[r2SCAN+rVV10] C10H6N2O4Se2 (space group No. 14): formation enthalpy = -0.22 eV/atom
[r2SCAN+rVV10] Cs4GeP4S12 (space group No. 15): stiffness matrix element C44 = 5.1 GPa, stiffness matrix element C55 = 6.6 GPa, stiffness matrix element C66 = 6.7 GPa, stiffness matrix element C15 = 0.0 GPa, stiffness matrix element C25 = 0.1 GPa, stiffness matrix element C35 = 1.8 GPa
[r2SCAN+rVV10] Ag2CuRhCl6 (space group P1): average volume per atom = 20.9 A^3/atom
[r2SCAN+rVV10] C18H18N4O4 (space group No. 2): 2p orbital population per N atom (occupied states) = 2.7, VBM-referenced center of mass of the occupied N 2p partial DOS = -4.48 eV
[r2SCAN+rVV10 shifted to the HSE06 gap] Rb2Bi2PaS6 (space group C2/m): refractive index at 589 nm normal to the ab plane = 2.28, refractive index along the a axis at 589 nm = 2.62, refractive index at 589 nm for light polarized along b = 2.63
[r2SCAN] Sc4Co2RhZn (space group R-3m) (remark: metallic, and in good metals electrons carry most of the heat): Pugh ratio (K/G) = 1.74, longitudinal sound velocity = 5.57 km s⁻¹, shear-wave speed cs = 3.18 km s⁻¹, Debye sound velocity vD = 3.53 km s⁻¹, Debye temperature TD = 412 K, κ_min = 1.0 W/(m K)
[r2SCAN] Gd3Tl5 (space group Cmcm): average volume per atom = 27.2 A^3/atom
[r2SCAN] Cr4CeSe8 (space group No. 166): magnetic polarization J = 0.46 T, spin polarisation at the Fermi level = 100 %